DFT results

I-42m Cu2CdSnS4(001) on Pm-3m PbTiO3(100) by r2SCAN+rVV10 with HSE06 band edges → valence offset (film less substrate) 0.664 eV, conduction offset (film less substrate) -0.973 eV
film of cubic carbon(100) on cadmium cyanamide (01-12) by r2SCAN+rVV10 with HSE06 band edges → valence offset (film less substrate) -0.264 eV, conduction offset (film less substrate) 1.44 eV
film of Bi2MoO6(100) on zinc oxide (10-10) by r2SCAN+rVV10 with HSE06 band edges → valence offset (film less substrate) -0.135 eV, conduction offset (film less substrate) 0.389 eV
film of lanthanum scandate (100) on gallium arsenide (110) by r2SCAN+rVV10 with HSE06 band edges → valence offset (film less substrate) -3.25 eV, conduction offset (film less substrate) 1.29 eV
film of scandium niobate (010) on RuGe(100) by r2SCAN+rVV10 with HSE06 band edges → valence offset (film less substrate) -3.26 eV, conduction offset (film less substrate) 1.33 eV
film of lanthanum fluoride selenide (10-10) on barium hydride chloride (101) by r2SCAN+rVV10 with HSE06 band edges → valence offset (film less substrate) 0.843 eV, conduction offset (film less substrate) -1.14 eV
R-3 Ba2BiSbO6(10-11) on P63mc GaN(10-10) by r2SCAN+rVV10 with HSE06 band edges → valence offset (film less substrate) 0.361 eV, conduction offset (film less substrate) -0.137 eV
F-43m ZnS(110) on Pm-3m Ca3SnO(110) by r2SCAN+rVV10 with HSE06 band edges → valence offset (film less substrate) -2.34 eV, conduction offset (film less substrate) 0.820 eV